First-principles data

| Formula | Space group | Method | Result |
|---|---|---|---|
| Nb2BP | P63/mmc | DFT (r2SCAN) | resistivity times mean free path along worst axis 26.5 ×10⁻¹⁶ Ω m² |
| orthorhombic Y3Ru | No. 63 | DFT (r2SCAN) | nearest neighbours (Y–Ru) 2.77 Å |